We ran HSE06 (partly with r2SCAN force constants) + T-matrix and Boltzmann transport on yttrium substituting for carbon (YC) in 4H-silicon carbide (4H polytype, quasi-cubic (k) C site, charge +2, 1 unpaired electron, Y relaxed off the site, no free-carrier scattering, 1e20 defects/cm³, averaged over directions) (remark: the same calculation in r2SCAN missed its lab check on dopants that give free carriers; the defect's scattering is probably a little low; leaves out scattering by the defect's spin or reorientation; from a small supercell, whose images affect the defect strongly) and found that its drop in κ_lat at room temperature is 76 % and its defect-induced thermal resistivity at room temperature is 6.6 m K/kW. We ran PBEsol (partly with r2SCAN force constants) + T-matrix and Boltzmann transport on tantalum substituting for aluminum (TaAl) in corundum (aluminum oxide) (charge +2, no free-carrier scattering, 1e20 defects/cm³, averaged over directions) (remark: the same calculation in r2SCAN missed its lab check on dopants that give free carriers; the defect's scattering is probably a little low; may not be converged in the phonon mesh) and found that its drop in κ_lat at room temperature is 35 % and its defect-induced thermal resistivity at room temperature is 15 m K/kW. When manganese substituting for gallium (MnGa) in wurtzite gallium(III) nitride [No. 186] (charge -1, 5 unpaired electrons, no free-carrier scattering, 1e20 defects/cm³, averaged over directions) is calculated with PBEsol (partly with r2SCAN force constants) + T-matrix and Boltzmann transport (remark: the same calculation in r2SCAN missed its lab check on dopants that give free carriers; the defect's scattering is probably a little low; leaves out scattering by the defect's spin or reorientation), the drop in κ_lat at room temperature is 30 % and the defect-induced thermal resistivity at room temperature is 1.9 m K/kW. When germanium substituting for aluminum (GeAl) in zinc-blende aluminum arsenide [No. 216] (charge +1, no free-carrier scattering, 1e20 defects/cm³) is calculated with HSE06 (partly with r2SCAN force constants) + T-matrix and Boltzmann transport (remark: the same calculation in r2SCAN missed its lab check on dopants that give free carriers; the defect's scattering is probably a little low), the drop in κ_lat at room temperature is 39 % and the defect-induced thermal resistivity at room temperature is 6.3 m K/kW. When Nb on Mg's site in MgO [Fm-3m] (neutral, 3 unpaired electrons, 1e20 defects/cm³) is calculated with PBEsol (partly with r2SCAN force constants) + T-matrix and Boltzmann transport (remark: the same calculation in r2SCAN missed its lab check; leaves out scattering by the defect's spin or reorientation), the drop in κ_lat at room temperature is 26 % and the defect-induced thermal resistivity at room temperature is 6.5 m K/kW. We ran HSE06 (partly with r2SCAN force constants) + T-matrix and Boltzmann transport on magnesium substituting for boron (MgB) in cubic BN (boron nitride) [No. 216] (charge -1, no free-carrier scattering, 1e20 defects/cm³) (remark: the same calculation in r2SCAN missed its lab check on dopants that give free carriers; the defect's scattering is probably a little low) and found that its drop in κ_lat at room temperature is 54 % and its defect-induced thermal resistivity at room temperature is 1.3 m K/kW. When a vacancy on Sn's site in rutile stannic oxide [No. 136] (charge -4, no free-carrier scattering, 1e20 defects/cm³, averaged over directions) is calculated with PBEsol (partly with r2SCAN force constants) + T-matrix and Boltzmann transport (remark: the same calculation in r2SCAN missed its lab check on dopants that give free carriers; the defect's scattering is probably a little low; the change in the bonds probably reaches beyond the atoms calculated; a lower structure may have been missed; this charge state may not be the stable one), the drop in κ_lat at room temperature is 48 % and the defect-induced thermal resistivity at room temperature is 24 m K/kW. When hydrogen substituting for phosphorus (HP) in zinc-blende gallium(III) phosphide [No. 216] (charge +2, H relaxed off the site, no free-carrier scattering, 1e20 defects/cm³) is calculated with PBEsol (partly with r2SCAN force constants) + T-matrix and Boltzmann transport (remark: the same calculation in r2SCAN missed its lab check on dopants that give free carriers; the defect's scattering is probably a little low; rough, as an atom is too loosely held to be harmonic), the drop in κ_lat at room temperature is 79 % and the defect-induced thermal resistivity at room temperature is 39 m K/kW. When a substitutional yttrium dopant (YC) in cubic diamond (carbon) (charge -1, no free-carrier scattering, 1e20 defects/cm³) is calculated with PBEsol (partly with r2SCAN force constants) + T-matrix and Boltzmann transport (remark: the same calculation in r2SCAN missed its lab check on dopants that give free carriers; from a small supercell, whose images affect the defect strongly), the drop in κ_lat at room temperature is 83 % and the defect-induced thermal resistivity at room temperature is 2.2 m K/kW. We ran r2SCAN + T-matrix and Boltzmann transport on Ti on Al's site in wurtzite AlN [P63mc] (neutral, 1 unpaired electron, 1e20 defects/cm³, averaged over directions) (remark: this method missed its lab check; leaves out scattering by the defect's spin or reorientation) and found that its drop in κ_lat at room temperature is 52 % and its defect-induced thermal resistivity at room temperature is 3.2 m K/kW. We ran r2SCAN + T-matrix and Boltzmann transport on a hydrogen interstitial defect (H_i) in zinc-blende boron phosphide [No. 216] (charge +1, no free-carrier scattering, 1e20 defects/cm³) (remark: this method missed its lab check on dopants that give free carriers; rough, as an atom is too loosely held to be harmonic; its structure depends on the supercell's size) and found that its drop in κ_lat at room temperature is 55 % and its defect-induced thermal resistivity at room temperature is 2.6 m K/kW. We ran HSE06 (partly with r2SCAN force constants) + T-matrix and Boltzmann transport on zirconium substituting for germanium (ZrGe) in zinc-blende Ge0.5Si0.5 (ordered model, neutral, Zr relaxed off the site, 1e20 defects/cm³) (remark: the same calculation in r2SCAN missed its lab check; from a small supercell, whose images affect the defect strongly; the real, disordered material conducts heat much less well) and found that its drop in κ_lat at room temperature is 67 % and its defect-induced thermal resistivity at room temperature is 16 m K/kW.